Compound; Symmetry; Functional; Plasma frequency along the a axis [eV]; b-axis plasma frequency [eV]; Plasma frequency along the c axis [eV]
WMn2Ni9; P4/mmm; DFT (r2SCAN); 3.34; 3.34; 1.03